Calculations on monoclinic ordered Rb0.5Na0.5BiF4 [No. 10] with HSE06+D3(BJ)-ATM yield a theoretical smallest direct gap of 6.045 eV.

Calculations on trigonal B2NP [No. 156] with GFN1-xTB (tight binding) yield a theoretical smallest direct gap of 1.178 eV.

With DFT (LDA), we obtain for Ge3SSeTe [P3m1] (-0.75% biaxial strain in the (11-20) plane) a theoretical smallest direct gap of 0.322 eV.

With HSE06@PBE, we obtain for tetragonal ordered Pb2AlTa0.5Nb0.5O6 [No. 139] (on the lattice of Ba4Al2TaNbO12) a theoretical smallest direct gap of 2.966 eV.

With PBE0@PBE, we obtain for monoclinic ordered InAl0.5Ga0.5O3 [No. 8] (+1.5% biaxial strain in the (001) plane) a theoretical smallest direct gap of 4.386 eV.

Calculations on monoclinic Ga5AlP6 [No. 6] (-3% biaxial strain in the (001) plane) with DFT-PBEsol yield a theoretical smallest direct gap of 1.102 eV.

Calculations on rhombohedral InGaZnO4 [No. 160] (+2% uniaxial strain along [11-20]) with AM05 yield a theoretical smallest direct gap of 1.193 eV. In the lab, unstrained InGaZnO4 (R-3m) shows a band gap of 3.5 eV (single crystal).

With PBE0, we obtain for orthorhombic KLaZr2O6 [No. 38] a theoretical smallest direct gap of 5.889 eV.

With DFT-PBEsol, we obtain for monoclinic ordered In0.625Ga0.125Al0.25N [No. 8] (-3.6% biaxial strain in the (001) plane, other dimensions held) a theoretical smallest direct gap of 0.688 eV.

Calculations on galena (PbS) [Fm-3m] (+1.5% uniaxial strain along [110]) with GW (G0W0 from LDA) yield a theoretical smallest direct gap of 0.866 eV. Experimentally, unstrained PbS (rocksalt, Fm-3m) has a smallest direct gap of 0.41 eV (300 K, direct).

Calculations on monoclinic AlB5N3As3 [No. 5] with GFN1-xTB (tight binding) yield a theoretical smallest direct gap of 1.192 eV.

Calculations on rhombohedral ordered AlP0.5Sb0.5 [No. 160] with GW (G0W0 from PBE) yield a theoretical smallest direct gap of 1.241 eV.

Calculations on antifluorite Li2Se [Fm-3m] with PBE+D3 yield a theoretical smallest direct gap of 3.596 eV.

Calculations on trigonal Sc2InN3 [No. 164] with GW (G0W0 from PBE) yield a theoretical smallest direct gap of 3.126 eV.

With DFT-PBEsol, we obtain for a 2D sheet of Pt3SeS5 (+0.75% biaxial strain in its plane) a theoretical smallest direct gap of 1.785 eV.

With hybrid DFT (HSE06), we obtain for tetragonal LaLiOS [No. 129] a theoretical smallest direct gap of 4.176 eV.

With DFT-PBE, we obtain for tetragonal SrAl2ZrO6 [No. 123] a theoretical smallest direct gap of 2.356 eV.

Calculations on HfGeO4 [Cmmm] (+1% biaxial strain in the (001) plane) with LAK yield a theoretical smallest direct gap of 2.448 eV.

Calculations on InB7N8 [Amm2] with HSE06@PBE yield a theoretical smallest direct gap of 2.297 eV.

Calculations on Cd4Zn2Se3Te3 [Cm] (-2.4% uniaxial strain along [010]) with DFT-PBE yield a theoretical smallest direct gap of 0.359 eV.

Calculations on orthorhombic Ba3In2O3Se3 [No. 44] (on the lattice of Ba3In2O3S3) with PBEsol0 yield a theoretical smallest direct gap of 1.974 eV.

Calculations on orthorhombic Sr2ZrSnO6 [No. 53] with HSE06@PBE yield a theoretical smallest direct gap of 4.129 eV.

Calculations on rutile (TiO2) (+3% uniaxial strain along [110]) with hybrid DFT (HSE06) yield a theoretical smallest direct gap of 3.334 eV. Measurements on unstrained TiO2 (rutile, P42/mnm) find a smallest direct gap of 3.2 eV.

With GW (G0W0 from PBE), we obtain for monoclinic ordered Sn0.5Ge0.5Se0.25Te0.75 [No. 6] a theoretical smallest direct gap of 0.759 eV.